Calculated properties

AlInTe2 (aluminum indium telluride) (I222) was studied in HISS (remark: doubtful: the cell and its end members may not have kept one structure), where its mixing energy relative to InTe and AlTe in the I4/mcm structure equals 9.640 meV atom⁻¹.